PBEsol run on C2N2Ti3V(0 1 0) surface [Cm], 7.4-Å-thick slab finished: WF = 3.65 eV
r2SCAN+D3(BJ) run on lanthanum aluminum antimonide (La6AlSb2) [P-62m], (10-10) face, 14.7-Å-thick slab finished: WF = 2.78 eV
vdW-DF2 run on SbSe2 [P-3m1], 2D form, 5L finished: WF = 6.06 eV
PBEsol run on Sb4Se3Te3 [Immm], (100) surface, 8.5 Å film (remark: doubtful) finished: WF = 4.51 eV
PBEsol run on Hf2ZrCoCu2Al3 [Amm2], (010) surface, 16.7 Å film finished: WF = 3.62 eV
PBEsol run on AgInBi intermetallic [F-43m], (1 1 0) face, 9.6-Å-thick slab finished: WF = 4.14 eV
r2SCAN+SOC run on LaBi3 intermetallic [I4/mmm], (1 0 0) face, 9.4-Å-thick slab finished: WF = 3.56 eV
HSE06 run on Hf2Au8Zn intermetallic [Immm], (0 0 1) face, 19.0-Å-thick slab finished: WF = 4.20 eV
PBEsol run on Ti4TaRu5 [P4/mmm], (101) surface, 12.0 Å film finished: WF = 3.83 eV
r2SCAN run on TaPt intermetallic [P4/mmm], (1 1 0) face, 5.9-Å-thick slab finished: WF = 4.54 eV
LDA run on Cu2STe [P4mm], sheet, 2 layers (remark: doubtful) finished: WF = 6.16 eV
PBEsol run on GdAuSn [P63mc], (10-10) surface, 12.1 Å film finished: WF = 4.62 eV
r2SCAN run on potassium nickel oxide (K3NiO2) [P42/mnm], (1 0 0) face, 12.0-Å-thick slab finished: WF = 1.96 eV
LDA run on Mo6NS11Se12Ta6, 2D form (remark: doubtful) finished: WF = 6.07 eV
HSE06 run on calcium silver fluoride (CaAgF4) [I41/a], (1 0 1) face, 9.9-Å-thick slab finished: WF = 6.99 eV
r2SCAN run on BaZnInGa2 intermetallic [Imm2], (0 1 0) face, 11.3-Å-thick slab finished: WF = 3.54 eV
HSE06 run on WNi2 [P6/mmm], (10-10) surface, 7.0 Å film finished: WF = 4.99 eV
r2SCAN run on hafnium zirconium nitride (HfZr2N) [R-3m], (11-20) face, 8.0-Å-thick slab finished: WF = 3.08 eV
PBEsol run on barium ruthenium phosphide (BaRuP) [P4/nmm], (1 0 1) face, 3.7-Å-thick slab finished: WF = 3.60 eV
HSE06 run on Sc3RuRh2Ga3 intermetallic [P-62m], (10-10) face, 12.6-Å-thick slab finished: WF = 3.85 eV
r2SCAN run on Nb2Co3Ag intermetallic [Ama2], (0 1 0) face, 12.4-Å-thick slab finished: WF = 3.94 eV
r2SCAN+SOC run on Ba2Pt4InSn intermetallic [P-3m1], (10-10) face, 8.0-Å-thick slab finished: WF = 3.46 eV
r2SCAN run on Co2CuSn4 intermetallic [R-3m], (10-11) face, 7.0-Å-thick slab finished: WF = 4.43 eV
PBEsol run on Sr2AuBi intermetallic, slab cut parallel to the (110) plane, t ≈ 8 Å, outermost Bi atoms replaced with Sb (remark: doubtful) finished: WF = 3.09 eV